crystal  case  theory  remark  s-channel spin population in the atom's projector augmented-wave sphere [electrons]  p-electron spin moment of the atom within its PAW sphere [electrons]
amorphous-phase InGaZnO4  O atom (neighbours Ga at 1.84 Å (which has 4 O), Zn at 1.87 Å (4 O), Zn at 1.94 Å (5 O); 2.57 Å from the defect) at interstitial H (charge 0; as H on metal; nearest metals Zn at 2.0 Å, Ga at 2.5 Å, Zn at 2.6 Å, Ga at 2.8 Å and Ga at 3.2 Å)  HSE06 on r2SCAN geometries  a learned potential made the glass; the structure isn't a minimum in HSE06; this form is never the stable one in HSE06  0.002  0.042